Simulation summary

Within DFT (PBEsol), tetragonal C6Si5V in P-4m2 (at a pressure of 10 GPa) is found to have an average DOS within approximately ±0.4 eV of the Fermi level of 0.182 states/eV per atom.